r2SCAN-D4//ωB97X-D3(BJ) predicts that the gas-phase dissociative ionization e⁻ + Ta(NtBu)F3 → TaF3 + NtBu⁺ (rearranged) + 2 e⁻ (remark: not checked against measurements) has a thermochemical threshold energy at 0 K of 11.83 eV.
r²SCAN gives an extra Cu atom in amorphous SiO2 with one OH group per six Si (charge -1, mean over cells' lowest sites) (remark: this method missed its lab check; the glass is a bond-switching model) a distance from Cu to its nearest atom of 1.59 Å.
rev-vdW-DF2 on r2SCAN+rVV10 geometries gives one N2 molecule in fluorine-doped silicate glass (SiOF) with 7 at% F (Si36F8O68 supercell) (at one cell's lowest site, centred 2.98 Å from the nearest atom of the undisturbed glass, closest contact N to F 3.07 Å) (remark: not checked against measurements; the glass is a bond-switching model) a solution energy (from the free gas, negative if bound) of -0.21 eV.
HSE06 predicts that Pca2₁ ZrO2 with 6.25% Dy on cation sites, compensated by vacancies on 1.56% of O sites (stress-free, one quasi-random Zr30Dy2O63 cell) (remark: not checked against measurements; 4f levels left out) has a calculated band gap (counting any defect levels) of 4.90 eV.
r2SCAN ΔSCF on r2SCAN+rVV10 geometries gives a C atom (bonded to 3 H and C; C-C 1.53 Å) of intact adsorbed AlEt3 on Al2O3 (amorphous, 7.2 surface F per nm²) (coverage 0.90 per nm²) (remark: not checked against measurements; one small patch, and a learned potential made the glass; the surface is metastable, as it has a lower form; partly dissociated, with a bond stretched by over 18%; a bond of the surface opens) a core-level C 1s binding-energy shift (relative to C bonded to 3 H and C in gaseous AlEt3) of 0.62 eV, an initial-state part of the C 1s shift (relative to C bonded to 3 H and C in gaseous AlEt3) of 1.33 eV and a final-state (screening) part of the C 1s shift (relative to C bonded to 3 H and C in gaseous AlEt3) of -0.71 eV.
transition-state theory on ωB97M-V//PBE0-D3(BJ) predicts that the gas-phase reaction ZrCl3(OEt) → ZrCl3(OH) + C2H4 (remark: not checked against measurements) has a log10 of the high-pressure rate constant in s⁻¹ (200 °C) of -14.6, a log10 of the high-pressure rate constant in s⁻¹ (300 °C) of -9.6 and a log10 of the high-pressure rate constant in s⁻¹ (400 °C) of -6.1.
HSE06 predicts that interstitial O in non-crystalline In-Zn oxide of metal ratio In:Zn = 1:1 (Fermi level at the conduction band minimum, against ½O2) (remark: a learned potential made the glass; not checked against measurements, and a related check on crystals missed) has a standard deviation over sites of the formation energy (charge 0) of 0.19 eV and a standard deviation over sites of the formation energy (charge -2) of 0.25 eV.
LC-ωPBE-D3(BJ)/SMD//B3LYP-D4 gives the SiHF2-GeH3 + HO2⁻ reaction in aqueous solution (Si–Ge bond oxidation, SiGe cluster model) (3 further explicit waters, etchant at 1 mol/L, multistep oxidation) (remark: this method missed its lab check; no saddle was found, so a constrained structure stands in for it; in ωB97M-V/SMD it lies below a neighboring minimum, so is no barrier from that side) a Gibbs energy of the first transition state relative to the separated reactants (Si-O forms, 25 °C) of 19.4 kJ/mol.
r2SCAN + transition-state theory gives oxygen vacancy in amorphous indium–gallium–zinc oxide (In:Ga:Zn atomic ratio 5:1:3) (168-atom sample no. 1) (remark: a learned potential made the glass; not checked against measurements; a lower path may be missing) a log10 of the defect's diffusivity in cm²/s (charge +2, at 100 °C) of -19.6, a log10 of the defect's diffusivity in cm²/s (charge +2, at 200 °C) of -16.1, a log10 of the defect's diffusivity in cm²/s (charge +2, at 300 °C) of -13.8 and a log10 of the defect's diffusivity in cm²/s (charge +2, at 400 °C) of -12.2.
r2SCAN+rVV10 predicts that the reaction Si-CH3 + H2 → Si-H + CH4 of one molecule with one Si-CH3 bond in organosilicate glass (SiCOH) with CH3/Si = 1/3 (Si30C10O55H30 model) (at one 1.83 Å bond picked as typical, with the attacked Si bonded to 3 O and 1 C, and the leaving C to 3 H and 1 Si at angles of 109°, 111° and 113° to the bond, before the molecule comes) (remark: the glass is a bond-switching model) has a Bader charge of the attacked Si of 3.15 e and a Bader charge of the leaving C of -0.81 e.
ωB97M-V//PBE0-D3(BJ) gives the gas-phase reaction MoCl4(thf)2 + SiH4 → MoHCl3(thf)2 + SiH3Cl (thf: tetrahydrofuran) (remark: not checked against measurements; oxidative addition wasn't searched) an activation enthalpy at 298 K (one step, from separated reactants) of 73.2 kJ/mol, a Gibbs energy of activation at 298 K and 1 bar (one step, from separated reactants) of 116 kJ/mol, a Gibbs energy of activation at 500 K and 1 bar (one step, from separated reactants) of 147 kJ/mol and a Gibbs energy of activation at 700 K and 1 bar (one step, from separated reactants) of 178 kJ/mol.
RPBE on r2SCAN+rVV10 geometries gives one Mn atom on free-standing pristine graphene sheet under 4% biaxial tension (remark: not checked against measurements; assumes that the spin changes freely) a barrier to pass through the sheet from where it lands of 5.85 eV.
r2SCAN+rVV10 predicts that freestanding 1T-PtSe2 monolayer with one K adatom (remark: depends on the cell's size; not checked against measurements) has a binding energy of the free neutral atom to the sheet (positive if bound) of 2.14 eV.
r2SCAN with HSE06 band edges gives Cd(Pb) in orthorhombic lead zirconium oxide (Pbam) (on the 4h site with 8 O neighbours at a mean 2.73 Å) (remark: may be too deep) a zero phonon line (hole capture at charge -2) of 2.90 eV, a relaxation energy (hole capture at charge -2) of 1.08 eV, a mean phonon energy (hole capture at charge -2) of 38 meV, a lower bound on the Huang Rhys factor (hole capture at charge -2) of 28.6, a classical barrier to nonradiative capture (hole capture at charge -2) of 0.78 eV and an emission width at 300 K (hole capture at charge -2) of 0.60 eV.
rev-vdW-DF2 predicts that C adatom layer on the (111) face of rhodium (1.01 nm² cell) has a work function (11.9 per nm²) of 6.09 eV and a mean Bader charge per adsorbate (11.9 per nm²) of -0.26 e.
RPBE//rev-vdW-DF2 predicts that SiH3CH2CHCH2 adsorbed on the Co/Si-terminated CoSi(100) surface (remark: the same calculation in rev-vdW-DF2 missed its lab check; some starts fell apart, so it may be short-lived) has an adsorption energy (negative if bound) of -1.02 eV and a formation energy (against CH4(g), SiH4(g) and H2(g)) of 2.35 eV.
r2SCAN+rVV10//rev-vdW-DF2 gives the surface reaction Mo(NH)Cl2(ads) → Mo(NH)Cl(ads) + Cl(ads) on the Mo/N-terminated (001) plane of β-Mo2N (remark: the same calculation in rev-vdW-DF2 missed its lab check) an activation barrier from the adsorbed reactant of 0.00 eV.
harmonic transition-state theory on RPBE//rev-vdW-DF2 gives H2* → 2 H* on W(110) a log10 of the forward rate constant in s⁻¹ (200 °C) of 13.0, a log10 of the forward rate constant in s⁻¹ (300 °C) of 13.0, a log10 of the forward rate constant in s⁻¹ (400 °C) of 13.0, a log10 of the backward rate constant in s⁻¹ (300 °C, per site at unit coverages) of 4.7 and a log10 of the reaction probability per collision from the gas (300 °C) of -0.1.
r2SCAN molecular dynamics gives the recoil ejection of F from the surface of fluorinated monoclinic HfO2(001), with 7.6 bridging F per nm² (kick along the outward normal to the F atom, which has 2 F-Hf bonds to the surface and is outermost, 1.06 nm² cell at 0 K, one trajectory after a recoil of 8.735 eV) (remark: the fragment may still share charge with the slab where its flight was stopped) a magnetic moment within the F's atomic spheres (at 55.83 fs) of 0.34 μB.
HSE06 on r2SCAN geometries gives a Zn atom (bonded to 4 O; 2.73 Å from the defect) at interstitial H (charge -1; as a hydroxyl; nearest metals Ga at 2.5 Å, Zn at 2.7 Å, In at 2.8 Å, In at 3.1 Å and In at 3.1 Å) in amorphous InGaZnO4 of low density (4.75 g/cm³) (remark: such values missed their lab check; a learned potential made the glass; metals trap two of the electrons, and in HSE06 such forms are almost never as stable as charge +1; includes a lasting rearrangement of the glass) a quadrupole coupling C_Q of ⁶⁷Zn of -26.3 MHz.
binary-encounter-Bethe (BEB) theory on Hartree-Fock orbitals with an ωB97M-V threshold predicts that gaseous ReOCl2 (name: dichlorooxorhenium) (remark: not checked against measurements; Hartree-Fock's electronic state may differ from DFT's) has a total electron-impact ionization cross section at 70 eV of 11.2 Å², a total electron-impact ionization cross section at 100 eV of 11.0 Å², a total electron-impact ionization cross section at 200 eV of 8.93 Å², a total electron-impact ionization cross section at 500 eV of 5.33 Å² and a total electron-impact ionization cross section at 1000 eV of 3.26 Å².
ωB97X-D3(BJ) predicts that the transition state of the gas-phase reaction Hf(CH3O)(MeCp)2(CH3) + HOSiH2OSiH2OH → Hf(OSiH2OSiH2OH)(MeCp)2(CH3) + CH3OH (singlet path; second reactant: a molecular model of a pair of neighbouring silanols; surface modeled: silica) has a Hf-O distance (breaking bond) of 2.24 Å, a Hf-O Mayer bond order (breaking bond) of 0.45, a H-O distance (breaking bond) of 1.16 Å, a H-O Mayer bond order (breaking bond) of 0.48, a Hf-O distance (forming bond) of 2.37 Å and a Hf-O Mayer bond order (forming bond) of 0.41.
LDA predicts that cubic zinc-blende GaN with 4.17% of the cations substituted by Mg and 4.17% by Hf (stress-free, one quasi-random Ga44Mg2Hf2N48 cell) (remark: not checked against measurements) has a lattice constant a of 4.483 Å.
LAK predicts that H_O in the Ti3AlC(001)–m-HfO2(001)–Ti3AlC(001) capacitor stack (8.7 Å from the electrode's outer plane at interface 1, in the monoclinic HfO2, at a site bonded to 3 Hf, 7.5×10¹³ per cm²) (remark: one site in one model; far spins add noise; not checked against measurements) has a formation energy at the electrode's Fermi level (against H2 molecules and O2 molecules) of 5.84 eV.
PBE0-D3(BJ)/SMD//B3LYP-D4 with no outer waters and a literature proton hydration energy gives H⁺ release from [Cr(C3H4N2)(H2O)5]³⁺ to form [Cr(C3H4N2)(OH)(H2O)4]²⁺ in aqueous solution (ligand, in any protonation state: imidazole) (remark: the same calculation in ωB97M-V/SMD missed its lab check; the method's mean absolute error on like measurements is 4.1 log units) a pKa at 25 °C of -1.8.
ωB97M-V//PBE0-D3(BJ) predicts that the gas-phase reaction BF3(OMe2) → BF3 + Me2O (remark: this method missed its lab check) has a bond dissociation enthalpy at 298 K of 60.6 kJ/mol, a Gibbs energy of reaction at 298 K and 1 bar of 14 kJ/mol, a Gibbs energy of reaction at 500 K and 1 bar of -17 kJ/mol and a Gibbs energy of reaction at 700 K and 1 bar of -48 kJ/mol.
HSE06 predicts that rhombohedral Li3Ga2 (R-3m) (r2SCAN structure) has a mean Fermi velocity of 11.3 ×10⁵ m/s.
harmonic transition-state theory on RPBE//rev-vdW-DF2 gives the surface reaction CH3CH2CH2_ads → CH3CH2CH_ads + H_ads on NiSi(010) terminated by both Ni and Si atoms (axis convention b < a < c) a log10 of the forward rate constant in s⁻¹ (200 °C) of 0.2, a log10 of the forward rate constant in s⁻¹ (300 °C) of 2.5, a log10 of the forward rate constant in s⁻¹ (400 °C) of 4.1 and a log10 of the backward rate constant in s⁻¹ (300 °C, per site at unit coverages) of 1.6.
PBEsol ΔSCF on r2SCAN+rVV10 geometries predicts that a C atom (bonded to 3 H and Al; one of 2 alike) of intact adsorbed AlMe2(OiPr) on Ru(0001)-p(2×2)-O (θ = 1/4, hcp sites) (coverage 0.99 per nm²) (remark: not checked against measurements) has a core-level C 1s binding-energy shift (relative to C bonded to 3 H and Al in gaseous AlMe2(OiPr), after adding the adsorbate-free surface's work function) of -1.64 eV.
HSE06 gives an adatom of Si on free-standing monolayer 2H-WSe2 (remark: such values missed their lab check) a transition level above valence band (+2/+1) of 0.13 eV, a transition level below conduction band (+2/+1) of 1.95 eV, a transition level relative to the vacuum level (+2/+1) of -5.34 eV, a transition level above valence band (+1/0) of 0.69 eV, a transition level below conduction band (+1/0) of 1.39 eV and a transition level relative to the vacuum level (+1/0) of -4.79 eV.
GGA-PBEsol gives the jump of one host Ti atom into a neighboring Ti vacancy in TiAl (P4/mmm) (2.81 Å jump with fractional vector 1, 0, 0) (remark: not checked against measurements; not relaxed in its magnetic state) an energy barrier of 1.12 eV.
rev-vdW-DF2 with HSE06 band edges predicts that H(C) in monoclinic boron carbide (Cm) (on the 2a site with 4 B neighbours at a mean 1.56 Å, with the pure elements as reservoirs) (remark: not checked against measurements) has a formation energy with Fermi level in mid gap of 1.63 eV and a most stable charge with Fermi level in mid gap of -1 e.